| Compound | Symmetry | System | Method | Cubic-to-harmonic force ratio in percent at classical thermal displacements | Four-phonon percentage of the total scattering rate of heat-carrying phonons | Coherences' conductivity κ<sub>C</sub> as a percentage of total lattice thermal conductivity |
|---|---|---|---|---|---|---|
| Ba3AlP3 | Cmce | at 300 K | r2SCAN+rVV10 | 20 | 6 | 12 |
| alpha-beryllium chloride | - | at 300 K | r2SCAN+rVV10 | 19 | 29 | 5 |
| bismuth indate | Pnma | at 300 K | r2SCAN | 17 | 23 | 20 |
| Lu7YO12 | I212121 | at 600 K | r2SCAN | 20 | 5 | 14 |